HfRe2 (P63/mmc), (21-30) surface
functional: r²SCAN
surface energy σ: 3.15 J/m²

(010) Ca$_3$Ga$_2$O$_6$ surface (Pc)
functional: r²SCAN
surface energy σ: 0.64 J/m²